RaZnTe2 [I-4m2, No. 119] / DFT-r2SCAN / formation energy from the elements -1.18 eV atom⁻¹
SrNdTi2O6 [Pmn2_1, No. 31] / DFT-PBE / formation energy from the elements -3.16 eV atom⁻¹
cubic perovskite KPbCl3 / r2SCAN+rVV10 / formation energy from the elements -1.66 eV atom⁻¹
Li2BeP4O12 [P-42_1c, No. 114] / DFT-HSE06 / formation energy from the elements -2.37 eV atom⁻¹
Mg3CoO4 [Pm-3m, No. 221] / DFT-r2SCAN / formation energy from the elements -2.50 eV atom⁻¹
PdGa2Br8 [C2/m, No. 12] / r2SCAN+rVV10 / formation energy from the elements -0.77 eV atom⁻¹
NaNiFeF6 [R3, No. 146] / DFT-PBE / formation energy from the elements -2.16 eV atom⁻¹
Ba2MnTcO6 [Fm-3m, No. 225] / DFT-r2SCAN / formation energy from the elements -2.45 eV atom⁻¹